DFT results

Crystal  Symmetry  Method  Density of states at the Fermi energy [per eV per atom]
CuRhCa₂N  P4/mmm  DFT (r2SCAN)  0.38
Pt₃Pa₂Li  C2/m  DFT (r2SCAN)  0.88
Zn₄RhBa₂  I4/mmm  DFT (r2SCAN)  0.63
SnCe₃Na₄S₈  R3̄m  DFT (r2SCAN)  0.98